Simulation summary

Sc₄IrCu₂In intermetallic in R3̄m, (112̄0) slab, 7.0 Å film; r²SCAN; work function Φ: 3.76 eV